According to PBEsol, Mg3S2Se [R3] has a mean atomic volume of 23.7 Å³/atom. At the PBEsol level, AgPb [P4/nmm, No. 129] (2 + 2 superlattice) shows a heat of formation of 0.06 eV per atom. According to PBE, LaYGe4 [P6/mmm, No. 191] (2 + 2 superlattice) has a density of states within about 0.4 eV of the Fermi energy of 0.528 states/eV per atom. At the rev-vdW-DF2 level, a sheet of FeBr2 shows an a of 3.670 Å, an average nearest-neighbor distance ⟨dNN⟩ of 2.602 Å and a geometric thickness (center to center of the outermost atoms) of 3.022 Å. According to PBEsol, Mg2ZnCdHg2Te6 [Pmn21, No. 31] (2 + 2 superlattice) has a mean atomic volume of 33.0 Å³/atom. According to PBEsol, SrCaN [P2/c, No. 13] (2 + 2 superlattice) has a heat of formation of -0.74 eV per atom. At the PBE+D3 level, a sheet of CdBr2 (two layers, parallel, Br over a deeper Br) shows a bilayer E_bind per unit area of 0.189 J/m². At the MACE-MPA-0 (machine-learned potential) level, TaNbRe2 [C2/m, No. 12] shows a θD from elastic constants of 360.6 K. At the PET-OMAD-S (machine-learned potential) level, AuSn2Sb2 [Aea2, No. 41] (1 + 1 superlattice) shows a heat of formation of -0.01 eV per atom. At the BLYP level, AgAuYTlO4 [P-6m2, No. 187] (2 + 2 superlattice) (remark: doubtful: it includes the strain energy of another functional's geometry) shows a heat of formation of -1.41 eV per atom. At the PBE level, FeCoPt2Pd2Ni2 [Pmmm, No. 47] (2 + 2 superlattice) shows a density of states within about 0.4 eV of the Fermi energy of 1.159 states/eV per atom, a spin polarization near EF of -59.62 % and a largest local magnetic moment (spin contribution) of 3.208 Bohr magnetons. According to MACE-MPA-0 (machine-learned potential), CoCuAs2P2 [P1, No. 1] (4 + 4 superlattice) (remark: doubtful: it relaxed to a cell whose proportions differ from the given one's by over 8%) has a VRH shear modulus G of 32.55 GPa and a Young's modulus (Voigt–Reuss–Hill average) of 87.24 GPa. At the PBEsol level, Ge2SnSiO8 [P1, No. 1] (2 + 2 superlattice) shows a heat of formation of -1.86 eV per atom. According to PBE, Fe2Co2NiPt [P4mm] (1 + 1 superlattice) has a density of states within about 0.4 eV of the Fermi energy of 1.111 states/eV per atom, a spin polarization near EF of -60.05 % and a largest local magnetic moment (spin contribution) of 2.705 Bohr magnetons. According to PBEsol+D3, a sheet of InTe (two layers, parallel, Te over Te) has an electron affinity χ of 3.90 eV. According to SevenNet-l3i5 (machine-learned potential), ZrTiSi2N4O2 [P1] (2 + 2 superlattice) has a heat of formation of -1.75 eV per atom. At the GFN1-xTB (tight binding) level, SnGeSi4 [I-4m2] (1 + 1 superlattice) shows a shear sound speed (polycrystalline) of 3.026 km/s and a θD from elastic constants of 350.7 K. According to MS2, Zr2HfTaGe4 [Pmmm, No. 47] (1 + 1 superlattice) has a density of states within about 0.4 eV of the Fermi energy of 0.458 states/eV per atom. According to SevenNet-0 (machine-learned potential), In2GaAlO6 [R3] has a bulk elastic modulus of 156 GPa. According to HSE06, a sheet of InGaSe2 (two layers, parallel, Se over Se) (remark: doubtful) has an electron affinity χ of 4.28 eV. According to HSE06, a sheet of CoI2 (two layers, parallel, I over a deeper I) has a net magnetic moment μ of 0.33 Bohr magnetons per atom. At the PBE+D3(BJ) level, a sheet of CdI2 (two layers, turned 180°, I over a deeper I) shows a computed minimum vertical band gap of 2.498 eV. At the BLYP level, La2MnCoSiGe [Pm, No. 6] (2 + 2 superlattice) (remark: doubtful: it includes the strain energy of another functional's geometry) shows a heat of formation of -0.39 eV per atom. At the PET-OMat-S (machine-learned potential) level, PtNiSiGe [Pm] (1 + 1 superlattice) shows a bulk elastic modulus of 146 GPa.